Computed values

formula, symmetry, case, functional, remark, result
wurtzite AlN, -, "pair made of Al-site Be and N-site S (BeAl–SN), charge +1, spin 1/2, about Cs symmetry, nucleus: S with 1 Be at 2.04 Å and 3 Al at 2.21 to 2.30 Å, part of the defect, 3.11 Å from the atom with the most spin", PBEsol on HSE06 geometries, the isotropic part lacks core polarization, isotropic ³³S hyperfine coupling a 5.40 MHz; axial ³³S hyperfine coupling b (A∥ = a + 2b) 5.12 MHz
ordered Hf0.5Zr0.5O2, P2_1, "interstitial Cr (Cr_i), an ordered alloy", r²SCAN with HSE06 band edges, a lower state may be missing; such peaks were too low in GaN, emission peak if radiative (hole capture at charge +2) 2.49 eV
N1 Ti1, Fm-3m, "ordered Ta-for-Ti substitution (1 per 8 Ti sites), neutral Ti7TaN8 cell of symmetry Fm-3m, in tension along [100], other stresses relaxed", DFT-r2SCAN, -, true tensile stress (at 1% tensile strain) 5.40 GPa; true tensile stress (at 2.5% tensile strain) 12.6 GPa; true tensile stress (at 5% tensile strain) 21.9 GPa; true tensile stress (at 7.5% tensile strain) 28.6 GPa; true tensile stress (at 10% tensile strain) 32.5 GPa; true tensile stress (at 12.5% tensile strain) 33.8 GPa
"dissociation of adsorbed CH3CCHCCH2 into adsorbed CH2CCH and CH3C on the (101) surface of θ-CuAl2, Al/Cu-terminated", -, -, optB88-vdW//rev-vdW-DF2, the same calculation in rev-vdW-DF2 missed its lab check; the surface itself rearranges; a much lower path may exist, activation barrier from the adsorbed reactant 1.77 eV
amorphous ternary oxide containing indium and gallium in a mole ratio of 1 to 2, -, "O atom (bonded to 1 In and 2 Ga; 2.81 Å from the defect) at an O vacancy holding one H (charge -1; as H on metal; the missing O was bonded to 3 Ga; nearest metals Ga at 2.0 Å, Ga at 2.0 Å, Ga at 2.6 Å, In at 3.2 Å and Ga at 3.3 Å)", LAK on r²SCAN geometries, "such values missed their lab check; a learned potential made the glass; metals trap two of the electrons, and in HSE06 such forms are almost never as stable as charge +1", quadrupole coupling C_Q of ¹⁷O 5.24 MHz
diamond cubic Si, -, "pair made of a substitutional Au dopant and interstitial Na (Au_Si–Na_i), net spin 0 μB at charge 0 and 1 μB at charge -1, in a metastable form at charge 0", DFT-r2SCAN, "the spin is unsure; a lower electronic state was found; other motions may carry the capture; the carrier changes its orbital on the way; such barriers missed their lab check, and real ones can be far lower", Marcus capture barrier (hole capture at charge -1) 0.56 eV
elementary step SiH2Cl2* → SiHCl2* + H* on the Si termination of Mo3Si(110) at 8.9 nm⁻² Cl precoverage, -, 1.35 nm² cell, r²SCAN+rVV10//rev-vdW-DF2, "not checked against measurements; it may split as it lands; the layer rearranges into a higher form than its reference, and a lower one may exist", reaction energy (each species adsorbed separately) 0.80 eV
Al vacancy near the interface of a SiO2 layer on the polar faces of Al0.25Ga0.75N, -, "1.4 Å into the Al0.25Ga0.75N from interface 2, the N face, (000-1), of Al0.25Ga0.75N against SiO2, at a site bonded to 4 N", DFT-HSE06, one site in one model; the defect moves or rebonds away from this site, "net spin moment (charge state +3) 0.00 μB; shortest distance across the vacancy, N-N (charge state +3) 1.27 Å"
amorphous In-Zn oxide (In:Zn = 1:3), -, "O atom (bonded to 2 In and 1 Zn; 3.48 Å from the defect) at an O vacancy holding one H (charge +1; as H on metal; the missing O was bonded to 3 In and 1 Zn; nearest metals In at 2.0 Å, In at 2.3 Å, Zn at 2.6 Å, In at 2.7 Å and In at 3.6 Å)", HSE06 on r²SCAN geometries, such values missed their lab check; a learned potential made the glass, quadrupole coupling C_Q of ¹⁷O 4.88 MHz
rutile cell of 16 TiO2 formula units in which 2 In and 1 W occupy Ti sites, -, "lowest arrangement found, stress-free, space group P1, the ideal rutile cell's axes a ≤ b", DFT-PBEsol, the same calculation in PBEsol on the r2SCAN+rVV10 structure missed its lab check; the rutile cell can't hold a distortion that may lower it, optical permittivity along a 6.57; optical permittivity along b 6.58; optical permittivity along c 7.71
monolayer CuYP2S6 in the CuInP2S6 structure, -, "lowest form kept from a search in a 1×2 cell, on the polar form's lattice, space group P21", r²SCAN+rVV10, "not checked against measurements; only roughly relaxed, and may have returned to the polar or another known form", energy relative to the polar form -62 meV per 10-atom cell; magnitude of the electrostatic potential step across it 0.00 V; thickness between its outer atomic planes 3.72 Å
α-cristobalite SiO2(101) with a single-silanol density of 4.9 nm⁻², -, "reaction O-SiH2(NEt2)* + N2H4 → O-SiH2(NHNH2)* + HNEt2 (co-reactant's ligand exchange; following O-H* + SiH2(NEt2)2 → O-SiH2(NEt2)* + HNEt2; the grafted Si is bonded to one O of the surface), 1.63 nm² cell", r²SCAN+rVV10, not checked against measurements, "adsorption energy before reaction (negative if bound) -0.90 eV; reaction energy (from the separated reactants to the separated products) 0.09 eV; reaction energy (from the separated reactants to the separated products, at the best site found) -0.18 eV"
elementary step SiH2Cl2* → SiHCl2* + H* on the Si termination of NbSi2(10-12) at 5.2 nm⁻² I precoverage, -, 1.53 nm² cell, optB88-vdW//rev-vdW-DF2, "the same calculation in rev-vdW-DF2 missed its lab check on clean surfaces' barriers; the layer rearranges into a higher form than its reference, and a lower one may exist; the barrier may be far too high, as the top wasn't joined to the reactant; no saddle, as the path falls straight to the products", energy of the proposed path's top above the separately adsorbed products 0.81 eV
Rh1 Si1, Pnma, "diffusion of interstitial He, on the way He takes a site of Si and pushes that atom out, in the fastest direction, along [010], under 1 bar of He, as if the solution stayed dilute and no compound formed", RPBE + harmonic transition-state theory on rescaled r²SCAN geometries and vibrations, not checked against measurements, log10 of the permeability in atoms/(m s) (100 °C) -46.6; log10 of the permeability in atoms/(m s) (400 °C) -18.7; log10 of the permeability in atoms/(m s) (800 °C) -5.7
Al1 Ni1, Pm-3m, "atomic H adsorbate on the (110)-oriented surface, unreconstructed, with the step along [1-11], on the vicinal (5 4 -1) surface with terraces 10.5 Å wide, one H per 9.9 Å of step, with H at the step, bonded to 1 Ni of the step's edge and 1 Ni of the step's foot", DFT-PBEsol, not checked against measurements; on a coarse k-mesh; may be a saddle, energy above its best site at the step 0.12 eV
sphalerite-type CdTe, -, "Cd-site Ge (GeCd), net spin 0 μB at charge +2 and 1 μB at charge +1", DD-r²SCAN, -, mass-weighted displacement ΔQ between the charge states (+2/+1) 4.09 amu^½ Å; largest displacement of an atom between the charge states (+2/+1) 0.14 Å
Ti, P6_3/mmc, Ti-site Ca at the energy barrier top for 1/3[-12-10] shear on (10-10), DFT-r2SCAN, this method probably overstates the magnetism, magnetic moment of Ca (on the site nearest the fault plane) 0.05 μB; magnetic moment of Ca (far from the fault) 0.00 μB
gas-phase ligand exchange Pt(MeCp)Me3 + TiCl4 = Pt(MeCp)Me2Cl + Ti(CH3)Cl3, -, -, PBE0-D3(BJ)//ωB97X-D3(BJ), not checked against measurements, "activation enthalpy at 298 K (from separated reactants, singlet path) 158.2 kJ/mol"
amorphous-phase GeS2, -, "reaction S-S + HCl → S-Cl + H-S of one molecule with one S-S bond, at one 2.06 Å bond picked for a low product, with the attacked S bonded to 1 S and 1 Ge, and the leaving S to 1 S and 1 Ge at an angle of 114° to the bond", PBE0-D3(BJ) on r²SCAN+rVV10 geometries, not checked against measurements; a learned potential made the glass, energy of the molecule beside the bond before it reacts (relative to the free gas and the empty glass) -0.46 eV
amorphous ternary oxide containing indium and zinc in a mole ratio of 2 to 1, -, "In atom (with a share of the trapped electrons; neighbours O at 2.11, 2.17 and 2.18 Å; nearest metal In at 2.99 Å; 1.66 Å from the defect) at an O vacancy (charge 0; the missing O was bonded to 4 In; nearest metals In at 1.7 Å, In at 2.4 Å, In at 2.5 Å, In at 2.8 Å and Zn at 3.7 Å)", LAK on r²SCAN geometries, "such values missed their lab check, which had only other elements; a learned potential made the glass; includes a lasting rearrangement of the glass; the sign means little, as η is near 1", quadrupole coupling C_Q of ¹¹⁵In -302 MHz; field-gradient asymmetry η 0.85
a single Ti adatom on Rh(110), -, -, DFT-PBEsol, "the adatom is metastable, as it's lower once it enters or rearranges the surface", energy change on exchange with a surface atom -0.278 eV
"lone W adatom on the Cu-alloyed Ta(110) surface, with Cu in 25% of top-layer sites", -, -, transition-state theory on PBEsol with r²SCAN+rVV10's prefactor, "not checked against measurements; the added element's arrangement is assumed; the prefactor is assumed, and may be tenfold off", rate per path of exchange with a surface atom (25 °C) 140000 s⁻¹; rate per path of exchange with a surface atom (100 °C) 4.2e+06 s⁻¹; rate per path of exchange with a surface atom (250 °C) 2.1e+08 s⁻¹; rate per path of exchange with a surface atom (400 °C) 1.8e+09 s⁻¹
a-InGaZnO4 surface at a coverage of 6.9 OH/nm², -, "band of the antisymmetric Al-C stretch of CH3 bonded to Al (mixed with the skeletal bend at Al bonded to two C and two O; one mode per cell) at the reacting site before the step O-H* + O-AlMe2* → (O)2AlMe* + CH4 (earlier: AlMe3 monomer binds at O-H and loses Me as CH4), 1.2 nm² cell", r²SCAN+rVV10, "such values missed their lab check in r2SCAN+rVV10; one small patch, and a learned potential made the glass; noisy force constants", harmonic wavenumber 681 cm-1
amorphous ternary oxide containing indium and zinc in a mole ratio of 1 to 2, -, "O atom (bonded to 3 In and 1 Zn; 3.39 Å from the defect) at interstitial H (charge -1; as a hydroxyl; nearest metals Zn at 2.4 Å, Zn at 2.4 Å, In at 2.6 Å, In at 2.7 Å and Zn at 2.7 Å)", LAK on r²SCAN geometries, "such values missed their lab check; a learned potential made the glass; it may ionize in a larger cell; metals trap two of the electrons, and in HSE06 such forms are almost never as stable as charge +1; includes a lasting rearrangement of the glass; the sign means little, as η is near 1", quadrupole coupling C_Q of ¹⁷O 1.90 MHz
C, Fd-3m, "Al on C's site next to interstitial H, net spin 0 μB at charge 0 and 1 μB at charge -1", DFT-HSE06, "the pair isn't bound at some charges; one vibration describes it poorly; from an extrapolated curve; such barriers missed their lab check, and real ones can be far lower", classical capture barrier from the configuration-coordinate curves (electron capture at charge 0) 1.35 eV; Marcus capture barrier (electron capture at charge 0) 0.21 eV
Ga2O3 with an amorphous structure, -, "Ga atom (bonded to 4 O; 2.66 Å from the defect) at an O vacancy holding one H (charge +1; as H on metal; the missing O was bonded to 3 Ga; nearest metals Ga at 1.9 Å, Ga at 2.2 Å, Ga at 2.6 Å, Ga at 2.7 Å and Ga at 2.9 Å)", HSE06 on r²SCAN geometries, such values missed their lab check; a learned potential made the glass, quadrupole coupling C_Q of ⁷¹Ga 10.0 MHz
"loss of one H atom from adsorbed CH3CH2I to the Ru(0001) surface, leaving CH2CH2I* and H*, at a CH2CHCHCH2 precoverage of 2.0 per nm²", -, 1.02 nm² cell, r²SCAN+rVV10//rev-vdW-DF2, the same calculation in rev-vdW-DF2 missed its lab check on clean surfaces' barriers; the saddle is mainly another motion than the bond's breaking; further bonds break past the saddle; the top lies below the separated reactants or products, activation barrier from the adsorbed reactant 0.11 eV
C1 Ta1, Fm-3m, "Ir diffusion via vacancies, on Ta's site, paired with a vacancy of Ta", RPBE on r²SCAN geometries, not checked against measurements, solute-vacancy binding energy (positive if they attract) 0.39 eV
HfSiO4, I41/amd, "P on Si's site next to a vacancy of O, charge 0, spin 1/2, about Cs symmetry, nucleus: Hf with 7 O at 2.11 to 2.26 Å, with the most spin", DFT-HSE06, "hardly checked against measurements for such a metal; this charge is never the stable one; the orbital term is left out, and may be large; the isotropic part lacks core polarization", isotropic ¹⁷⁷Hf hyperfine coupling a 89.4 MHz; axial ¹⁷⁷Hf hyperfine coupling b (A∥ = a + 2b) 10.8 MHz
polar orthorhombic HfO2 (space group 29) with cation-site Sc at 6.25% and compensating O vacancies on 1.56% of the O sublattice, -, "clamped to the polar phase's (001) plane at +3% biaxial strain, in its own lowest orientation, one quasi-random Hf30Sc2O63 cell", r²SCAN+rVV10, -, volume per cation site 34.29 Å³; mean in-plane stress (positive if tensile) 8.9 GPa
hydroxylated (0001) surface of α-Al2O3 with a bridging OH density of 15.3 nm⁻², -, "C atom (in a molecule with no bond to the surface; bonded to 3 H and C) of intact adsorbed butanal, coverage 0.73 per nm²", HSE06 ΔSCF on r²SCAN+rVV10 geometries, not checked against measurements, core-level C 1s binding-energy shift (relative to C bonded to 3 H and C in gaseous butanal) -0.97 eV
wurtzite GaN, P63mc, "Ca on Ga's site next to interstitial F, in its lowest form at each charge", DFT-r2SCAN, not checked against measurements, "lowest principal value of the elastic dipole (positive if it expands the crystal) (charge -1, Fermi level at the valence band top) 19.7 eV; middle principal value of the elastic dipole (positive if it expands the crystal) (charge -1, Fermi level at the valence band top) 22.3 eV; highest principal value of the elastic dipole (positive if it expands the crystal) (charge -1, Fermi level at the valence band top) 23.3 eV"